Ag2BaO4Si (space group I222) was studied in HSE06, where its calculated energy band gap equals 2.04 eV.